α-cristobalite SiO2(101) surface with 2.4 trimethylsiloxy and 2.4 OH groups per nm², band of the rock of CH3 bonded to Si (mixed with the antisymmetric Si-C stretch of CH3 bonded to Si; motion of the slab's own bonds; the 3rd highest in wavenumber of 3 such; 12 modes per cell), 1.6 nm² per periodic cell; rev-vdW-DF2 (remark: such values missed their lab check in r2SCAN+rVV10; one of several forms of this termination; less sure, as it couples to atoms that were held); intensity-weighted mean harmonic frequency 668 cm⁻¹
H/Si(110) (H-capped everywhere but the reacting site), band of the bend of SiH bonded to two Cl and Ge (the higher in wavenumber of 2 such; one mode per cell) at the reacting site after the step SiH2Cl2(g) → SiHCl2* + H* (at two bonded surface atoms (bare Ge and bare Ge)), 1.3 nm² per periodic cell; r²SCAN+rVV10 (remark: the product may have lower forms); harm. freq. 795 cm⁻¹; harmonic frequency with H replaced by D 586 cm⁻¹